First-principles data

AlBr* + * → Al* + Br* on Mo(110), with * a surface site | harmonic transition-state theory on RPBE//rev-vdW-DF2 (remark: an earlier saddle may be higher; the saddle is mainly another motion than the bond's breaking) | log10 of the forward rate constant in s⁻¹ (200 °C): 7.5 | log10 of the forward rate constant in s⁻¹ (300 °C): 8.3 | log10 of the forward rate constant in s⁻¹ (400 °C): 8.9 | log10 of the backward rate constant in s⁻¹ (300 °C, per site at unit coverages): 7.9 | log10 of the reaction probability per collision from the gas (300 °C): 0.0
NiSi(111), Ni/Si-terminated: Si2Cl6* → 2 SiCl3* | harmonic transition-state theory on RPBE//rev-vdW-DF2 (remark: only an estimate, as no saddle converged; the reactant is unbound in this method, so this means little) | log10 of the forward rate constant in s⁻¹ (200 °C): 0.2 | log10 of the forward rate constant in s⁻¹ (300 °C): 2.3 | log10 of the forward rate constant in s⁻¹ (400 °C): 3.8
reaction Ru(dmpd)2* + H* → Ru(dmpd)* + Hdmpd* on Ru(0001) precovered with 10.1 H per nm², 1.59 nm² cell, Hdmpd: 2,4-dimethyl-1,3-pentadiene, dmpd: 2,4-dimethylpentadienyl | harmonic transition-state theory on RPBE//rev-vdW-DF2 (remark: the search may have missed a lower arrangement of the layer; the path may rise further; the barrier may be too low, as DFT didn't follow the whole path; a lower path may have been missed; only an estimate, as no saddle converged; may be too fast, as any rise to the separated fragments isn't counted) | log10 of the forward rate constant in s⁻¹ (200 °C, per site at unit coverages): -0.7 | log10 of the forward rate constant in s⁻¹ (300 °C, per site at unit coverages): 1.9 | log10 of the forward rate constant in s⁻¹ (400 °C, per site at unit coverages): 3.7
dissociation of adsorbed CHCHCHCHC into adsorbed CCHCHCHC and H on Co(0001) | harmonic transition-state theory on rev-vdW-DF2 (remark: this method missed its lab check on barriers) | log10 of the forward rate constant in s⁻¹ (200 °C): 11.5 | log10 of the forward rate constant in s⁻¹ (300 °C): 11.9 | log10 of the forward rate constant in s⁻¹ (400 °C): 12.1 | log10 of the backward rate constant in s⁻¹ (300 °C, per site at unit coverages): 8.0
decomposition of surface-bound Ti(CH3)2Cl2 to surface-bound Ti(CH3)Cl2 and CH3 on aluminum-terminated Al3Ti(110) | harmonic transition-state theory on optB88-vdW//rev-vdW-DF2 (remark: the same calculation in rev-vdW-DF2 missed its lab check on barriers; the saddle has no imaginary mode on a rigid slab) | log10 of the forward rate constant in s⁻¹ (200 °C): 8.0 | log10 of the forward rate constant in s⁻¹ (300 °C): 9.1 | log10 of the forward rate constant in s⁻¹ (400 °C): 9.8 | log10 of the backward rate constant in s⁻¹ (300 °C, per site at unit coverages): 9.8
SiI4* → SiI3* + I* on the Si-terminated C54-TiSi2(111) surface | harmonic transition-state theory on RPBE//rev-vdW-DF2 (remark: the saddle is mainly another motion than the bond's breaking; the reactant is unbound in this method, so this means little) | log10 of the forward rate constant in s⁻¹ (200 °C): 10.5 | log10 of the forward rate constant in s⁻¹ (300 °C): 10.9 | log10 of the forward rate constant in s⁻¹ (400 °C): 11.1
the reaction SiHN(CH3)2* → N(CH3)2* + SiH* on Si-terminated tetragonal MoSi2(112) | harmonic transition-state theory on optB88-vdW//rev-vdW-DF2 (remark: the same calculation in rev-vdW-DF2 missed its lab check on barriers; the surface itself rearranges) | log10 of the forward rate constant in s⁻¹ (200 °C): 12.5 | log10 of the forward rate constant in s⁻¹ (300 °C): 12.6 | log10 of the forward rate constant in s⁻¹ (400 °C): 12.7 | log10 of the backward rate constant in s⁻¹ (300 °C, per site at unit coverages): 10.9
*IrCl(CO)2 → *IrCl(CO) + *CO on Ir(111) (CO precoverage 3.9 nm⁻²), supercell area of 1.03 nm² | harmonic transition-state theory on r²SCAN+rVV10//rev-vdW-DF2 (remark: the same calculation in rev-vdW-DF2 missed its lab check on clean surfaces' barriers; the barrier may be too high, as the path starts above the reactants' lowest state) | log10 of the forward rate constant in s⁻¹ (200 °C): 8.3 | log10 of the forward rate constant in s⁻¹ (300 °C): 9.1 | log10 of the forward rate constant in s⁻¹ (400 °C): 9.6 | log10 of the backward rate constant in s⁻¹ (300 °C, per site at unit coverages): 7.4
reaction Al(C2H5)3* → Al(C2H5)2* + C2H5* on Al-terminated RuAl(100) precovered with 4.7 C2H5 per nm², supercell area of 1.07 nm² | harmonic transition-state theory on r²SCAN+rVV10//rev-vdW-DF2 (remark: the same calculation in rev-vdW-DF2 missed its lab check on clean surfaces' barriers; the barrier may be too high, as the path starts above the reactants' lowest state; the layer rearranges into a higher form than its reference, and a lower one may exist; may be too fast, as any rise to the separated fragments isn't counted) | log10 of the forward rate constant in s⁻¹ (200 °C): -7.7 | log10 of the forward rate constant in s⁻¹ (300 °C): -4.7 | log10 of the forward rate constant in s⁻¹ (400 °C): -2.6 | log10 of the reaction probability per collision from the gas (300 °C, if the layer doesn't block it): -16.6
conversion of adsorbed CHCHCHCHCHO and adsorbed oxygen into adsorbed CHCHCCHCHO and adsorbed OH on Cu(111) | harmonic transition-state theory on rev-vdW-DF2 (remark: this method missed its lab check on barriers) | log10 of the forward rate constant in s⁻¹ (200 °C, per site at unit coverages): 5.9 | log10 of the forward rate constant in s⁻¹ (300 °C, per site at unit coverages): 7.2 | log10 of the forward rate constant in s⁻¹ (400 °C, per site at unit coverages): 8.1 | log10 of the backward rate constant in s⁻¹ (300 °C, per site at unit coverages): 5.7
reaction Ni(dmap)2* + H* → Ni(dmap)* + Hdmap* on Si-terminated NiSi2(111), Hdmap: 1-dimethylamino-2-propanol, dmap: 1-dimethylamino-2-propoxide | harmonic transition-state theory on RPBE//rev-vdW-DF2 (remark: the path may rise further; only an estimate, as no saddle converged) | log10 of the forward rate constant in s⁻¹ (200 °C, per site at unit coverages): -2.4 | log10 of the forward rate constant in s⁻¹ (300 °C, per site at unit coverages): 0.2 | log10 of the forward rate constant in s⁻¹ (400 °C, per site at unit coverages): 2.0 | log10 of the backward rate constant in s⁻¹ (300 °C, per site at unit coverages): -19.3
chlorine transfer from adsorbed SiClN(C(CH3)(NCH3))(CH3) to the Co/Si-terminated CoSi(100) surface leaving adsorbed SiN(C(CH3)(NCH3))(CH3) | harmonic transition-state theory on r²SCAN+rVV10//rev-vdW-DF2 (remark: the same calculation in rev-vdW-DF2 missed its lab check on barriers; the slab's lower magnetic state isn't used) | log10 of the forward rate constant in s⁻¹ (200 °C): 10.0 | log10 of the forward rate constant in s⁻¹ (300 °C): 10.6 | log10 of the forward rate constant in s⁻¹ (400 °C): 11.0 | log10 of the backward rate constant in s⁻¹ (300 °C, per site at unit coverages): 13.0